DFT results

## isolated neutral He–Y diatomic system, lowest electronic state found, head-on collision, by centre-of-mass energy
scalar-relativistic LDA results
remark: not checked against measurements
distance of closest approach (at 1000 eV): 0.2523 Å
distance of closest approach (at 3000 eV): 0.1429 Å

## tellurantimony (diantimony tritelluride), point defect Cuᵢ
HSE06 results
remark: a lower state may be missing; this method missed its lab check
highest stable charge: 1 e
lowest stable charge: 0.00 e